First-principles data

Q: What does LAK on r2SCAN geometries give for a Zn atom (bonded to 4 O; 2.40 Å from the defect) at interstitial H (charge -1; as H on metal; nearest metals In at 2.0 Å, In at 2.1 Å, Zn at 2.4 Å, Zn at 2.6 Å and Zn at 2.7 Å) in amorphous indium-zinc oxide (1:3 In:Zn) (remark: such values missed their lab check; a learned potential made the glass; usually not the lowest form at this charge)?
A: The quadrupole coupling C_Q of ⁶⁷Zn is -25.5 MHz.

Task: estimate the r²SCAN result for a Zn atom (bonded to 4 O; 3.42 Å from the defect) at an O vacancy (charge +2; the missing O was bonded to 1 In, 1 Ga and 1 Zn; nearest metals Zn at 2.2 Å, Ga at 3.0 Å, Zn at 3.4 Å, In at 3.4 Å and Zn at 3.4 Å) in a-InGaZnO4 at a low density of 5.24 g/cm³ (remark: such values missed their lab check; a learned potential made the glass; the structure isn't a minimum in HSE06; includes a lasting rearrangement of the glass).
Answer: quadrupole coupling C_Q of ⁶⁷Zn 26.5 MHz and field-gradient asymmetry η 0.70